{"formula": "rock-salt BaTe", "sg": "Fm-3m", "xc": "r2SCAN+rVV10", "bulk-to-shear modulus ratio": 1.74, "longitudinal elastic wave velocity (v_l) [km s⁻¹]": 3.35, "shear wave velocity [km s⁻¹]": 1.91, "Debye velocity [km s⁻¹]": 2.13, "Θ_D [K]": 181, "minimum lattice thermal conductivity [W m-1 K-1]": 0.32}
{"formula": "InSrRaSbO6", "sg": "F-43m", "xc": "r²SCAN", "mean Bader atomic volume of radium [Å3]": 23.6, "mean Bader atomic volume of strontium [Å3]": 17.5, "mean Bader atomic volume of indium [Å3]": 10.9, "mean Bader atomic volume of antimony [Å3]": 8.6, "mean Bader atomic volume of oxygen [Å3]": 13.5}